Q: What does TASK give for a dangling bond of Si3≡C• type near the SiO2 interface with both polar faces of 4H-SiC (model 2) (0.9 Å deep in 4H-SiC, interface 2, C-face (000-1) 4H-SiC/SiO2) (remark: one site in one model; one charge is only metastable; the same calculation in HSE06 failed its lab check)?
A: The (+1/0) charge transition level above the VBM of 4H-SiC is -0.42 eV.

Task: estimate the ωB97M(2)//PBE0-D3(BJ) result for the gas-phase reaction Ge(NEtMe)4 + H2O → Ge(NEtMe)3(OH) + HNEtMe (remark: not checked against measurements).
Answer: ΔH_298K for the reaction -18.5 kJ mol⁻¹

Task: estimate the ωB97M-V/SMD//B3LYP-D4 result for the aqueous cleavage of the Si-O bond of SiF3-OB(OH)3⁻ (a cluster model of borosilicate glass) by water (helped by H3PO4) (3 further explicit waters, etchant at 1 mol/L, associative path) (remark: this method missed its lab check).
Answer: E_el(INT3, adduct) − E_el(separated reactants) -72.8 kJ mol⁻¹, electronic energy of the fourth transition state relative to the separated reactants (Si-O forms) -56.4 kJ/mol, electronic energy of the fourth intermediate (an adduct) with respect to the isolated reactants -89.9 kJ mol⁻¹, electronic energy of the fifth saddle point (breaking of the silicon–oxygen bond) measured from the separated-reactant limit -54.7 kJ mol⁻¹ and electronic energy of the product complex relative to the isolated reactants -83.3 kJ mol⁻¹

Task: estimate the r2SCAN+rVV10 result for MoCl5 adsorbed on a full inhibitor layer of ethanol (bound by EtOH → C2H5O* + ½ H2; 6.7 per nm²), less one molecule per cell, on bare W(110) (1.48 nm² cell) (remark: it binds more strongly between the inhibitors; the adsorbed precursor is ionized, so this holds only at about one per cell; the reference layer relaxed to a lower form).
Answer: shortest Cl–H distance between the molecule and an inhibitor (Cl in the molecule, H in the inhibitor) 2.68 angstrom, vertical distance of the precursor's Mo above the undisturbed layer's highest heavy atom 2.1 angstrom and net Bader charge of the adsorbed molecule -0.89 e

Task: estimate the r2SCAN+SOC result for orthorhombic CoGe2Y in Cmcm (r2SCAN cell and atomic positions, with b > a > c).
Answer: resistivity–mean free path product for transport along a, constant-λ approximation 11.6 ×10⁻¹⁶ Ω m², ρ₀λ product along b (constant mean free path approximation) 37.1 ×10⁻¹⁶ Ω m², resistivity–mean free path product for transport along c, constant-λ approximation 9.39 ×10⁻¹⁶ Ω m² and product of bulk resistivity and electron mean free path ρ_0λ (constant λ, conductivity averaged over directions) 13.7 ×10⁻¹⁶ Ω m²

Task: estimate the rev-vdW-DF2 result for Mo(NH)(PF3) adsorbed on Mo/N-terminated β-Mo2N(001) (remark: this method missed its lab check; some starts fell apart, so it may be short-lived).
Answer: formation energy E_f with respect to solid molybdenum and gaseous HF, PH3, NH3 and H2 -2.30 eV

Task: estimate the HSE06 (partly with r2SCAN force constants) + T-matrix and Boltzmann transport result for Ag on Mg's site in MgO in Fm-3m (charge -1, no free-carrier scattering, 1e20 defects/cm³) (remark: the same calculation in r2SCAN missed its lab check on dopants that give free carriers; the defect's scattering is probably a little low).
Answer: lattice thermal conductivity at 300 K with defect scattering from force-constant changes only 43.7 W/(m·K)

Q: What does transition-state theory on RPBE//r2SCAN+rVV10 give for the etch step *RuO2F + *F → RuO2F2(g) (the Ru is an adatom, and takes F from the terrace) on Ru(0001) with a terrace F density of 4.0 per nm² (1.01 nm² surface cell) (remark: not checked against measurements; a higher saddle may lie on the way; a structure isn't fully relaxed; the path was followed in a higher electronic state; the products lie above the transition state)?
A: The log10 of the rate constant for crossing the barrier (in s⁻¹) at 25 °C is 4.0, the log10 of the rate constant for crossing the barrier (in s⁻¹) at 250 °C is 8.1 and the log10 of the rate constant for crossing the barrier (in s⁻¹) at 600 °C is 10.3.

Task: estimate the DD-PBE0 on HSE06 geometries result for zinc at a substitutional site complexed with zinc at a substitutional site (ZnSi–ZnSi) in diamond cubic Si in Fd-3m (charge -1, spin 1/2, about C2h symmetry, nucleus: Si with 3 Si at 2.33 to 2.36 Å and 1 Zn at 2.38 Å, with the most spin, mean of 4 alike) (remark: probably depends on the cell's size).
Answer: spin density integrated over the atom's Voronoi cell 0.083 electrons

Q: What does r2SCAN on r2SCAN+rVV10 geometries give for the reaction Si-N + H2O → Si-OH + H-N of one molecule with one Si-N bond in Si2N2O in non-crystalline form (single typical site: bond length 1.75 Å, Si under attack with 4 N neighbors, departing N with 3 Si neighbors and angles to the bond of 90° and 151°) (remark: the same calculation in r2SCAN+rVV10 missed its lab check on reaction energies; a learned potential made the glass)?
A: The reaction energy ΔE referenced to the isolated molecule and the bare glass, negative if favorable is 1.02 eV.

Task: estimate the HSE result for a vacancy of O next to a vacancy of O in HfO2 in Pca21 (charge -1, spin 1/2, on the O site with 4 Hf at a mean 2.18 Å and the O site with 4 Hf at a mean 2.18 Å, about C1 symmetry, nucleus: Hf with 6 O at 2.06 to 2.22 Å, 3.4 Å from the atom with the most spin) (remark: hardly checked against measurements for such a metal; this charge is never the stable one; the electron may be partly the host's own; the orbital term is left out, and may be large; the isotropic part lacks core polarization).
Answer: ¹⁷⁷Hf isotropic hyperfine parameter a_iso -15.4 MHz and ¹⁷⁷Hf anisotropic hyperfine parameter b (A∥ = a + 2b) 1.47 MHz

Q: What does PBEsol ΔSCF on r2SCAN+rVV10 geometries give for an O atom (in Cl2HOTi; bonded to H and Ti, and to Ti of the surface) of the adsorbed product of the step O-TiCl3* + H2O → O-TiCl2(OH)* + HCl (earlier: TiCl4 binds at O-H and loses Cl as HCl) on hydroxylated (001) surface of anatase TiO2 with 4.7 terminal OH groups per nm² (coverage = 0.78/nm2) (remark: its lab check passed, but had no case like this; the real surface's full reconstruction is left out; the product may have lower forms)?
A: The oxygen 1s ionisation energy referred to the adsorbate-free surface's vacuum level after calibration against a single measured line is 537.54 eV and the O 1s relative binding energy (substrate line set to zero) is 1.85 eV.